Simulation summary

spinel zinc indate (Fd-3m, #227), neutral O vacancy, O-rich chemical potentials by r2SCAN meta-GGA => defect formation enthalpy ΔHf 4.28 eV
monoclinic La2PdCu5 (P2_1/m, #11) by r2SCAN meta-GGA => magnetic moment 0.00 Bohr magnetons per atom
orthorhombic SrRhBi2(103) slab (Immm, #71) by r2SCAN+rVV10 => surface energy σ 0.63 J/m²
monoclinic Bi3WO7 (C2, #5) by r2SCAN meta-GGA => calculated energy gap 0.61 eV
rhombohedral NiSn(BO3)2 (R-3, #148) by r2SCAN meta-GGA => calculated energy gap 3.36 eV
orthorhombic CsYHgTe3 (Cmcm, #63) by r2SCAN+rVV10 => calculated energy gap 1.33 eV
trigonal SnSb2Te3 (P3m1, #156) by r2SCAN+rVV10 => shear modulus G 24 GPa, Young modulus 60 GPa
coesite (SiO2) (C2/c), (001) surface by r2SCAN meta-GGA (remark: may be polar) => surface energy σ 2.22 J/m²; vs lab value: SiO2 (amorphous): mean surface energy 0.259 J/m² (296 K, heat of solution)
orthorhombic Na2AuBi (Cmcm, #63) by r2SCAN meta-GGA => shear modulus G 13 GPa, Young modulus 34 GPa
orthorhombic Hf4FeN2 (Cmcm, #63) by r2SCAN meta-GGA => shear modulus G 127 GPa, Young modulus 313 GPa
LiZr5Te10 (P-1) by r2SCAN+rVV10 => calculated energy gap 0.00 eV
rhombohedral Pt5Cu3 (R-3m, #166) by r2SCAN meta-GGA => magnetic moment 0.00 Bohr magnetons per atom